1. ScIn2Ga2N5 (R3m): r²SCAN lattice constant a 3.373 Å, lattice constant c 41.61 Å
2. InAlSe2(010) (Cc), film thickness 4.3 Å: BEEF-vdW ionization potential 5.25 eV